{"formula": "(001)-oriented YThSi2 surface", "sg": "Pmma, orthorhombic", "xc": "RPBE", "adsorption energy of N by RPBE [eV]": -1.28}